Task: estimate the transition-state theory on rev-vdW-DF2//r2SCAN+rVV10 result for the reaction MoCl5 → MoCl4* + Cl* at a full inhibitor layer of pyridine (bound by pyridine → C5H4N* + ½ H2; 4.2 per nm²) on bare Pt(111) slab (1.67 nm² supercell, gas pressure 10 Pa) (remark: not checked against measurements; a product has no bond to the surface, and might desorb; each molecule is taken to wait as the bound ion; the adsorbed precursor is ionized, so this holds only at about one per cell; the product can fall back, so it assumes a further step that takes 1 s; with estimated vibrations).
Answer: log10 of the net rate per site in s⁻¹, ignoring competing reactions (250 °C) -8.9, log10 of the net rate per site in s⁻¹, ignoring competing reactions (400 °C) -7.3 and log10 of the net rate per site in s⁻¹, ignoring competing reactions (550 °C) -8.2

Q: What does transition-state theory on rev-vdW-DF2//r2SCAN+rVV10 give for the reaction [C8H17O3P]H* + Hf(NMe2)4 → [C8H17O3P]Hf(NMe2)3* + HNMe2 (Hf(NMe2)4 = tetrakis(dimethylamido)hafnium) at a full inhibitor layer of octylphosphonic acid (bound by OctPO3H2 + NH2* → PC8H18O3* + NH3; 4.3 per nm²), less one molecule per cell, on amorphous Si3N4 with 4.3 NH2 and 4.3 NH per nm² (1.16 nm² cell, gas at 10 Pa) (remark: not checked against measurements; from a constrained structure, not a true saddle; its edge-sharing tetrahedra may be unusually reactive; one patch of a glass that a learned potential made; the reference layer relaxed to a lower form; the slab has a lower form; with estimated vibrations)?
A: The log10 of the net rate per site in s⁻¹, ignoring competing reactions (150 °C) is -16.2, the log10 of the net rate per site in s⁻¹, ignoring competing reactions (250 °C) is -14.4 and the log10 of the net rate per site in s⁻¹, ignoring competing reactions (350 °C) is -13.2.

Task: estimate the rev-vdW-DF2//r2SCAN+rVV10 result for the reaction [C3H4F3S]* + HfCl4 → Cl* + [C3H4F3S]HfCl3 at a full inhibitor layer of CF3C2H4SH (bound by CF3C2H4SH + OH* → C3H4SF3* + H2O; 3.3 per nm²), less one molecule per cell, on amorphous HfO2 with 6.7 OH per 100 Å² of surface (surface cell area 1.19 nm²) (remark: not checked against measurements; from a constrained structure, not a true saddle; one patch of a glass that a learned potential made; the constraint may raise the top; the products lie above the transition state).
Answer: transition-state energy (relative to the separated reactants) 0.31 eV

Task: estimate the optB88-vdW//r2SCAN+rVV10 result for the reaction [C6H5N]H* + TiBr4 → [C6H5N]TiBr3* + HBr at a full inhibitor layer of aniline (bound by aniline → C6H6N* + ½ H2; 4.5 per nm²), less one molecule per cell, on bare TiN(100) (1.78 nm² cell) (remark: not checked against measurements).
Answer: reaction energy (from the separated reactants to the separated products) -0.71 eV

Task: estimate the rev-vdW-DF2//r2SCAN+rVV10 result for the reaction O-H* + Mo(NtBu)2(NMe2)2 → O-Mo(NtBu)2(NMe2)* + HNMe2 (Mo(NtBu)2(NMe2)2 = bis(tert-butylimido)bis(dimethylamido)molybdenum) on wz-CoO(0001) with 5.7 bridging OH nm⁻², as a model of the native oxide on cobalt (surface cell area 1.40 nm²) (remark: not checked against measurements; this method nearly closes the oxide's gap).
Answer: reaction energy (from the separated reactants to the adsorbed products) -2.11 eV, reaction energy (from the separated reactants to the separated products) -1.32 eV and desorption energy of the gaseous product 0.80 eV

Q: What does transition-state theory on HSE06-D3(BJ)//r2SCAN+rVV10 give for the reaction O-H* + RuCpEt(CO)2 → O-RuEt(CO)2* + CpH (RuCpEt(CO)2 = dicarbonyl(cyclopentadienyl)(ethyl)ruthenium) at a full inhibitor layer of acetic acid (bound by AcOH + OH* → C2H3O2* + H2O; 3.4 per nm²) on amorphous SiO2 with 4.1 OH per 100 Å² of surface (1.45 nm² supercell, gas pressure 10 Pa) (remark: not checked against measurements; one patch of a glass that a learned potential made; the slab has a lower form; with estimated vibrations)?
A: The Arrhenius activation energy of the reaction from the adsorbed state (250 °C) is 2.53 eV, the log10 of the rate constant of the reaction from the adsorbed state in s⁻¹ (250 °C) is -12.4, the log10 of the reverse rate constant in s⁻¹ (250 °C) is 3.7 and the log10 of the reaction probability per collision (250 °C) is -24.2.

Q: What does transition-state theory on rev-vdW-DF2//r2SCAN+rVV10 give for the reaction [C8H20NSi]* + HfCp(NMe2)3 → NMe2* + [C8H20NSi]Hf(C5H5)(NMe2)2* (HfCp(NMe2)3 = (cyclopentadienyl)tris(dimethylamido)hafnium) at a full inhibitor layer of butyl(dimethylamino)dimethylsilane (bound by SiMe2(nBu)(NMe2) → SiC8H20N* + ½ H2; 1.9 per nm²) on bare Ru(0001) slab (1.57 nm² supercell, gas pressure 10 Pa) (remark: not checked against measurements; from a constrained structure, not a true saddle; the final products' energy is unknown; with estimated vibrations)?
A: The log10 of the net rate per site in s⁻¹, ignoring competing reactions (150 °C) is -34.1, the log10 of the net rate per site in s⁻¹, ignoring competing reactions (250 °C) is -28.9 and the log10 of the net rate per site in s⁻¹, ignoring competing reactions (350 °C) is -25.4.

Task: estimate the transition-state theory on ωB97M-V//r2SCAN+rVV10 result for the reaction O-[C3H9Si]* + Ru(EtCp)2 → O-Ru(EtCp)* + [C3H9Si]EtCp (Ru(EtCp)2 = bis(ethylcyclopentadienyl)ruthenium) at a full inhibitor layer of (dimethylamino)trimethylsilane (bound by SiMe3(NMe2) + H* → SiC3H9* + C2H7N; 2.5 per nm²) on a-Si2N2O with mixed termination (1.7 NH2 + 3.4 OH + 3.4 NH per nm²) (1.18 nm² supercell, gas pressure 10 Pa) (remark: not checked against measurements; from a constrained structure, not a true saddle; its edge-sharing tetrahedra may be unusually reactive; one patch of a glass that a learned potential made; the slab has a lower form; with estimated vibrations).
Answer: log10 of the rate constant of the reaction from the adsorbed state in s⁻¹ (250 °C) -39.0

Task: estimate the rev-vdW-DF2//r2SCAN+rVV10 result for the reaction [C6H6N]* + WOCl4 → Cl* + [C6H6N]WOCl3 at a full inhibitor layer of aniline (bound by aniline + OH* → C6H6N* + H2O; 4.5 per nm²) on amorphous Al2O3 with 7.2 OH per nm² (1.11 nm² cell) (remark: not checked against measurements; from a constrained structure, not a true saddle; one patch of a glass that a learned potential made; the constraint may raise the top; the slab has a lower form).
Answer: transition-state energy (relative to the separated reactants) 2.03 eV and activation barrier (from the adsorbed state) 2.50 eV

Task: estimate the transition-state theory on r2SCAN+rVV10 result for the reaction MoO2Cl2 → MoOCl2* + O* at a full inhibitor layer of butanethiol (bound by BuSH → C4H9S* + ½ H2; 6.1 per nm²), less one molecule per cell, on bare W(110) slab (1.48 nm² supercell, gas pressure 10 Pa) (remark: not checked against measurements; from a constrained structure, not a true saddle; the adsorbed precursor is ionized, so this holds only at about one per cell; the rate leaves out the wait in a deeper state, so may be far too fast; the reference layer relaxed to a lower form; the top may be a constrained point on the way into the layer; with estimated vibrations).
Answer: Arrhenius activation energy of the reaction from the adsorbed state (400 °C) 0.17 eV, log10 of the prefactor of the reaction from the adsorbed state in s⁻¹ (400 °C) 12.2 and log10 of the rate constant of the reaction from the adsorbed state in s⁻¹ (400 °C) 10.9

Task: estimate the optB88-vdW//r2SCAN+rVV10 result for dichlorobis(cyclopentadienyl)hafnium adsorbed on amorphous-like RuO2 layer on Ru(0001) with 3.8 surface OH per nm² (modelling Ru's native oxide) (surface cell area 1.57 nm²) (remark: not checked against measurements; includes a rearrangement of the surface; its electronic state is in doubt; one patch of a glass that a learned potential made).
Answer: molecular adsorption energy (negative if bound) -1.52 eV

Task: estimate the transition-state theory on r2SCAN+rVV10 result for the reaction Ru(tmm)(CO)3 → C7H5O3Ru* + H* (by C-H scission; Ru(tmm)(CO)3 = tricarbonyl(trimethylenemethane)ruthenium) at a full inhibitor layer of butanal (bound by butanal → C4H7O* + ½ H2; 6.1 per nm²) on bare Co(0001) slab (1.47 nm² supercell, gas pressure 10 Pa) (remark: not checked against measurements; a structure isn't fully relaxed; from a constrained structure, not a true saddle; the inhibitors move aside, over an unknown barrier; with estimated vibrations).
Answer: Arrhenius activation energy of the reaction from the adsorbed state (250 °C) 4.98 eV, log10 of the prefactor of the reaction from the adsorbed state in s⁻¹ (250 °C) 12.2, log10 of the rate constant of the reaction from the adsorbed state in s⁻¹ (250 °C) -35.7 and log10 of the reaction probability per collision (250 °C) -50.8

Q: What does transition-state theory on rev-vdW-DF2//r2SCAN+rVV10 give for the reaction MoO2Cl2 → MoO2Cl* + Cl* at a full inhibitor layer of (dimethylamino)trimethylsilane (bound by SiMe3(NMe2) → SiC3H9* + C2H6N*; 1.1 per nm²) on Mo(110) with a (2×1) array of threefold-coordinated O adatoms at a coverage of 0.5 ML (1.82 nm² supercell, gas pressure 10 Pa) (remark: not checked against measurements; from a constrained structure, not a true saddle; the inhibitors move aside, over an unknown barrier; with estimated vibrations)?
A: The Arrhenius activation energy of the reaction from the adsorbed state (400 °C) is 0.21 eV, the log10 of the rate constant of the reaction from the adsorbed state in s⁻¹ (400 °C) is 11.7, the log10 of the reverse rate constant in s⁻¹ (400 °C) is 11.7 and the log10 of the forward rate per site in s⁻¹, ignoring the reverse reaction (400 °C) is 4.2.

Q: What does transition-state theory on r2SCAN+rVV10 give for the reaction C5H14NSi* → CH2* + C4H12NSi* at a full inhibitor layer of (dimethylamino)trimethylsilane (bound by SiMe3(NMe2) → SiC5H14N* + ½ H2; 2.0 per nm²) on bare Cu(100) slab (surface cell area 1.01 nm²) (remark: this method missed its lab check on layers' densities and losses; an unconfirmed saddle; faster ways of decomposing weren't searched; the product can fall back, so it assumes a further step that takes 1 s; the products may lie far above their lowest places; with estimated vibrations)?
A: The log10 of the net rate per site in s⁻¹, ignoring competing reactions (150 °C) is -11.1, the log10 of the net rate per site in s⁻¹, ignoring competing reactions (250 °C) is -9.0, the log10 of the net rate per site in s⁻¹, ignoring competing reactions (350 °C) is -7.5 and the log10 of the net rate per site in s⁻¹, ignoring competing reactions (450 °C) is -6.5.

Q: What does r2SCAN+rVV10 give for the reaction MoO2Cl2 → MoO2Cl* + Cl* (opening one of the surface's Si-Ge bonds) on Si0.5Ge0.5(100)-(2×1) slab with one H adsorbed on each atom of the surface dimers (surface cell area 1.22 nm²) (remark: one random arrangement of the alloy)?
A: The length of the new Mo-Ge bond in the product is 2.57 Å and the length of the new Cl-Si bond in the product is 2.07 Å.

Task: estimate the ωB97M-V//r2SCAN+rVV10 result for the reaction Ru(tmm)(CO)3 → Ru(tmm)(CO)2* + CO (Ru(tmm)(CO)3 = tricarbonyl(trimethylenemethane)ruthenium) on hexagonal La2O3(0001) surface with a hydroxyl density of 10.0 OH/nm² (surface cell area 1.20 nm²) (remark: r2SCAN+rVV10 missed its lab check on barriers; a lower path may exist; includes a rearrangement of the surface; other bonds change too; the slab has a lower form; the surface has many forms, and lower ones may exist).
Answer: activation barrier (from the adsorbed state) 1.55 eV

Task: estimate the optB88-vdW//r2SCAN+rVV10 result for the reaction MoO2Cl2 → MoO2Cl2* (between the inhibitors) at a full inhibitor layer of butanethiol (bound by BuSH → C4H9S* + H*; 4.4 per nm²), less one molecule per cell, on bare (010) surface plane of NiSi (Pnma indexing, shortest cell edge along b) (surface cell area 1.13 nm²) (remark: not checked against measurements; the reference layer relaxed to a lower form; the slab has a lower form; the top may be a constrained point on the way into the layer).
Answer: transition-state energy (relative to the separated reactants) -0.39 eV and activation barrier (from the adsorbed state) 0.36 eV

Task: estimate the transition-state theory on ωB97M-V//r2SCAN+rVV10 result for HfCl4 adsorbed on a full inhibitor layer of (dimethylamino)trimethylsilane (bound by SiMe3(NMe2) + H* → SiC3H9* + C2H7N; 3.4 per nm²) on (2×1)-reconstructed Si(100) with each dimer capped by one OH and one H (OH groups all on the same side of the row) (1.18 nm² supercell, gas pressure 10 Pa) (remark: not checked against measurements; with estimated vibrations).
Answer: log10 of the equilibrium fractional coverage by the intact molecule, ignoring reactions (250 °C) -10.1

Task: estimate the r2SCAN+rVV10 result for the reaction O-H* + Mo(C6H6)2 → O-Mo(C6H6)(C6H6·H)* on amorphous TiO2 with 4.1 OH per nm² (1.46 nm² cell) (remark: this method missed its lab check on barriers; a lower path may exist; an electron probably moves on adsorption; one patch of a glass that a learned potential made; the adsorbed molecule is an ion; the path was followed in a higher electronic state).
Answer: activation barrier (from the adsorbed state) 1.63 eV

Task: estimate the transition-state theory on rev-vdW-DF2//r2SCAN+rVV10 result for the reaction O-[C3H9Si]* + Hf(NMe2)4 → O-Hf(NMe2)3* + [C3H9Si]NMe2 (Hf(NMe2)4 = tetrakis(dimethylamido)hafnium) at a full inhibitor layer of (dimethylamino)trimethylsilane (bound by SiMe3(NMe2) + H* → SiC3H9* + C2H7N; 2.8 per nm²) on hydroxylated wurtzite ZnO(0001) (5.6 bridging OH/nm²) (1.44 nm² supercell, gas pressure 10 Pa) (remark: not checked against measurements; a higher saddle may lie on the way; from a constrained structure, not a true saddle; the polar slab has an unscreened field; with estimated vibrations).
Answer: log10 of the rate constant of the reaction from the adsorbed state in s⁻¹ (250 °C) -23.9